{"compound": "β-ZrF4 (-111) facet", "system": "reaction Zr* + 4 F* + C2H6(g) → Zr vacancy + ZrF3(C2H5)(g) + HF(g) at a top Zr atom (originally bonded to 6 F), 1.80 nm^2 surface supercell", "method": "r2SCAN+rVV10", "remark": "this method missed its lab check on which materials etch", "ΔE_rxn per atom removed (overall reaction) [eV]": 5.18}
{"compound": "surface reaction MoCl4(ads) + B(ads) → MoCl3(ads) + BCl(ads) on Mo(110) bearing 23.2 preadsorbed B per nm²", "system": "cell cross-section 1.12 nm^2", "method": "harmonic transition-state theory on optB88-vdW//rev-vdW-DF2", "remark": "the same calculation in rev-vdW-DF2 missed its lab check on clean surfaces' barriers; an adsorbed state may be short-lived; the barrier may be too high, as the path starts above the reactants' lowest state; may be too fast, as any rise to the separated fragments isn't counted", "base-10 logarithm of the per-site forward rate constant in s⁻¹ at 200 °C and unit coverages": 3.7, "base-10 logarithm of the per-site forward rate constant in s⁻¹ at 300 °C and unit coverages": 5.4, "base-10 logarithm of the per-site forward rate constant in s⁻¹ at 400 °C and unit coverages": 6.6}
{"compound": "amorphous 10:1:1 indium-gallium-zinc oxide", "system": "O atom (bonded to 2 In and 1 Ga; 3.13 Å from the defect) at an O vacancy holding one H (charge +1; as H on metal; the missing O was bonded to 3 In; nearest metals In at 1.8 Å, In at 2.2 Å, In at 2.3 Å, In at 3.2 Å and In at 3.6 Å)", "method": "r²SCAN", "remark": "such values missed their lab check; a learned potential made the glass", "electric quadrupole coupling constant C_Q of the O-17 nucleus [MHz]": 6.31, "asymmetry parameter η of the electric field gradient tensor": 0.23}
{"compound": "aqueous speciation reaction [TiF3(OH)(H2O)2] + HF = [TiF4(H2O)2] + H2O", "method": "PBE0-D3(BJ)/SMD//B3LYP-D4 with 12 explicit outer waters", "remark": "not checked against measurements, and ωB97M-V/SMD's mean absolute error on binding constants is 1.8 log units", "log10(Keq) at T = 25 °C": 4.8}
{"compound": "amorphous SiO2 with 4.1 OH per nm²", "system": "reaction O-H* + Hf(OiPr)4 → O-Hf(OiPr)3* + iPrOH (Hf(OiPr)4 = tetraisopropoxohafnium) at a full inhibitor layer of (dimethylamino)trimethylsilane (bound by SiMe3(NMe2) + H* → SiC3H9* + C2H7N; 2.8 per nm²), less one molecule per cell,, 1.45 nm² cell, gas at 10 Pa", "method": "transition-state theory on rev-vdW-DF2//r2SCAN+rVV10", "remark": "not checked against measurements; from a constrained structure, not a true saddle; one patch of a glass that a learned potential made; the slab has a lower form; with estimated vibrations", "log10 of the rate constant of the reverse reaction in s⁻¹ at 250 °C": 6.5, "log10 γ (γ = reaction probability per collision) at 250 °C": -4.5}
{"compound": "amorphous 3:1:2 indium-gallium-zinc oxide", "system": "Zn atom (neighbours O at 1.91, 1.99, 2.06 and 2.18 Å; nearest metal Zn at 2.67 Å; 2.04 Å from the defect) at an O vacancy (charge +2; the missing O was bonded to 1 In, 2 Ga and 1 Zn; nearest metals Zn at 2.0 Å, In at 2.1 Å, Ga at 2.2 Å, Ga at 2.3 Å and In at 3.7 Å)", "method": "LAK on r2SCAN geometries", "remark": "such values missed their lab check; a learned potential made the glass; includes a lasting rearrangement of the glass", "nuclear quadrupole coupling constant C_Q of ⁶⁷Zn [MHz]": -27.8, "asymmetry parameter η of the electric field gradient tensor": 0.68}
{"compound": "β-Si3N4(0001) with 6.0 NH2/nm² and 6.0 NH/nm²", "system": "band of the antisymmetric Si-N stretch of N bonded to Hf and two Si (one mode per cell) at the reacting site before the step N-HfCl3* + NH3 → N-HfCl2(NH2)* + HCl (earlier: HfCl4 binds at N-H and loses Cl as HCl), supercell cross-section 1.5 nm²", "method": "PBEsol", "remark": "such values missed their lab check in r2SCAN+rVV10", "harmonic vibrational frequency [cm-1]": 1032}
{"compound": "gas-phase dissociation SiCl2(OEt)⁺ → SiCl2 + OEt⁺ (rearranged)", "method": "ωB97M-V//ωB97X-D3(BJ)", "remark": "not checked against measurements", "dissociation energy at 0 K [eV]": 2.08}
{"compound": "C54-TiSi2", "system": "Be incorporated on the Ti sublattice (Be_Ti)", "method": "r²SCAN", "remark": "not checked against measurements", "V_rel [Å^3]": -2.3, "slope of the defect formation energy versus biaxial strain in the (001) plane (tensile positive) [meV/%]": 47, "strain derivative of the defect formation energy under uniaxial tension along [100] [meV/%]": 59}
{"compound": "B- and P-doped silica glass with B:P:Si = 3:2:14 (simulated as Si28B6P4O75)", "system": "reaction P-O + H2O → P-OH + H-O of one molecule with one P-O bond, lowest-lying among such bonds considered", "method": "rev-vdW-DF2 on r2SCAN+rVV10 geometries", "remark": "barely checked against measurements; the glass is a bond-switching model; probably about 0.2 eV too low, to judge by coupled cluster on molecules; a higher saddle may lie on the way; the H passes by way of another atom", "reaction barrier measured from the free molecule and the empty glass [eV]": 0.74}
{"compound": "the Σ15 (5-12)[11-2] symmetric tilt grain boundary in fcc Ag", "method": "r²SCAN", "remark": "not checked against measurements", "work of separation of the interface [J/m²]": 1.65}
{"compound": "amorphous gallium-zinc oxide (1:5 Ga:Zn)", "system": "Zn atom (bonded to 4 O; 3.57 Å from the defect) at an O vacancy holding one H (charge -1; as H on metal; the missing O was bonded to 2 Ga and 1 Zn; nearest metals Ga at 1.7 Å, Zn at 1.8 Å, Ga at 2.5 Å, Zn at 3.1 Å and Zn at 3.3 Å)", "method": "r²SCAN", "remark": "not checked against measurements; a learned potential made the glass; metals trap two of the electrons, and in HSE06 such forms are almost never as stable as charge +1; without the cell's charged background, about 0.2 eV higher per unit of positive charge; with the core hole its sign may differ", "initial-state Zn 1s core-level binding energy shift relative to the Zn average in the defect-free film [eV]": 0.04, "ΔEB(Zn 1s, initial state) with respect to the same site in the defect-free cell [eV]": -0.12}